a-In-Zn-O (cation ratio In:Zn = 5:1), In atom (with a share of the trapped electrons; neighbours O at 2.10, 2.13 and 2.21 Å; nearest metal Zn at 3.01 Å; 2.43 Å from the defect) at interstitial H (charge -1; as a hydroxyl; nearest metals In at 2.4 Å, In at 2.7 Å, In at 2.8 Å, In at 2.8 Å and Zn at 3.2 Å) | DFT-r2SCAN (remark: not checked against measurements; a learned potential made the glass; it may ionize in a larger cell; metals trap two of the electrons, and in HSE06 such forms are almost never as stable as charge +1; includes a lasting rearrangement of the glass; without the cell's charged background, about 0.2 eV higher per unit of positive charge; with the core hole its sign may differ) | In 1s binding energy shift without final-state effects, relative to the In average in the defect-free film: 0.47 eV | change in the atom's initial-state In 1s binding energy on introducing the defect: -0.27 eV
a-In-Ga-O (cation ratio In:Ga = 2:1), In atom (bonded to 6 O; 3.44 Å from the defect) at an O vacancy holding one H (charge +1; as H on metal; the missing O was bonded to 4 In; nearest metals In at 2.0 Å, In at 2.2 Å, In at 2.3 Å, In at 2.6 Å and In at 3.6 Å) | DFT-r2SCAN (remark: not checked against measurements; a learned potential made the glass; without the cell's charged background, about 0.2 eV higher per unit of positive charge; with the core hole its sign may differ) | In 1s binding energy shift without final-state effects, relative to the In average in the defect-free film: 0.05 eV | change in the atom's initial-state In 1s binding energy on introducing the defect: 0.02 eV
a-In-Ga-O (cation ratio In:Ga = 1:5), In atom (neighbours O at 2.08, 2.11, 2.16, 2.25 and 2.26 Å; nearest metal Ga at 3.14 Å), defect-free, quenched sample 3 | DFT-r2SCAN (remark: not checked against measurements; a learned potential made the glass) | In 1s binding energy shift without final-state effects, relative to the In average in the defect-free film: 0.24 eV
a-In-Zn-O (cation ratio In:Zn = 1:1), In atom (bonded to 5 O; 2.74 Å from the defect) at interstitial H (charge +1; as a hydroxyl; nearest metals Zn at 2.5 Å, Zn at 2.5 Å, In at 2.7 Å, In at 3.0 Å and In at 3.0 Å) | DFT-r2SCAN (remark: not checked against measurements; a learned potential made the glass; without the cell's charged background, about 0.2 eV higher per unit of positive charge; with the core hole its sign may differ) | In 1s binding energy shift without final-state effects, relative to the In average in the defect-free film: -0.10 eV | change in the atom's initial-state In 1s binding energy on introducing the defect: 0.05 eV
a-InGaZnO (In:Ga:Zn = 5:1:6), In atom (bonded to 5 O; 3.73 Å from the defect) at an O vacancy holding one H (charge +1; as H on metal; the missing O was bonded to 2 In and 2 Zn; nearest metals Zn at 1.7 Å, In at 2.0 Å, In at 2.6 Å, Zn at 2.8 Å and Zn at 3.0 Å) | DFT-r2SCAN (remark: not checked against measurements; a learned potential made the glass; without the cell's charged background, about 0.2 eV higher per unit of positive charge; with the core hole its sign may differ) | In 1s binding energy shift without final-state effects, relative to the In average in the defect-free film: -0.14 eV | change in the atom's initial-state In 1s binding energy on introducing the defect: -0.25 eV
amorphous In-Ga-Zn oxide (In:Ga:Zn = 4:1:1), In atom (bonded to 6 O; to 5 O without the defect; 3.70 Å from the defect) at an O vacancy (charge 0; the missing O was bonded to 4 In; nearest metals In at 1.8 Å, In at 2.1 Å, In at 2.2 Å, In at 2.8 Å and In at 3.5 Å) | DFT-r2SCAN (remark: not checked against measurements; a learned potential made the glass; includes a lasting rearrangement of the glass; with the core hole its sign may differ) | In 1s binding energy shift without final-state effects, relative to the In average in the defect-free film: 0.40 eV | change in the atom's initial-state In 1s binding energy on introducing the defect: 0.11 eV
a-In-Zn-O (cation ratio In:Zn = 2:1), In atom (neighbours O at 2.18, 2.19, 2.20, 2.20 and 2.23 Å; H at 1.92 Å; nearest metal In at 3.03 Å; 1.92 Å from the defect) at an O vacancy holding one H (charge -1; as H on metal; the missing O was bonded to 3 In; nearest metals In at 1.7 Å, In at 1.9 Å, In at 2.2 Å, In at 3.3 Å and In at 3.7 Å) | DFT-r2SCAN (remark: not checked against measurements; a learned potential made the glass; it may ionize in a larger cell; metals trap two of the electrons, and in HSE06 such forms are almost never as stable as charge +1; without the cell's charged background, about 0.2 eV higher per unit of positive charge; with the core hole its sign may differ) | In 1s binding energy shift without final-state effects, relative to the In average in the defect-free film: 0.57 eV | change in the atom's initial-state In 1s binding energy on introducing the defect: 0.18 eV
a-InGaZnO (In:Ga:Zn = 3:2:1), In atom (bonded to 5 O; 3.62 Å from the defect) at an O vacancy with one H 2.9 Å away (charge -1; as H on metal; the missing O was bonded to 1 In, 1 Ga and 2 Zn; the metals nearest to the vacant site are Ga at 1.7 Å, In at 1.9 Å, Zn at 2.2 Å, Zn at 2.3 Å and In at 3.6 Å) | DFT-r2SCAN (remark: not checked against measurements; a learned potential made the glass; it may ionize in a larger cell; metals trap two of the electrons, and in HSE06 such forms are almost never as stable as charge +1; without the cell's charged background, about 0.2 eV higher per unit of positive charge; with the core hole its sign may differ) | In 1s binding energy shift without final-state effects, relative to the In average in the defect-free film: -0.04 eV | change in the atom's initial-state In 1s binding energy on introducing the defect: 0.07 eV